Computed values

1. MgSr6Ba12 in R-3: r²SCAN shear modulus 4.2 GPa, Young's modulus 10.9 GPa, Poisson ratio 0.30, density 3.07 g/cm³, hydrostatic bulk modulus 9.0 GPa, universal anisotropy index 1.7